Simulation summary

## Cd3Sn3S2Se4 [P-3m1], on the lattice of Pb3Sn3S2Se4
PET-OMAD-S (machine-learned potential) results
wavenumber of the lowest-lying optical phonon at the Brillouin zone centre (negative if imaginary): -98.85 cm^-1

## Ag₂LaInSi [No. 107]
PET-OMat-S (machine-learned potential) results
formation energy: -0.4 eV atom⁻¹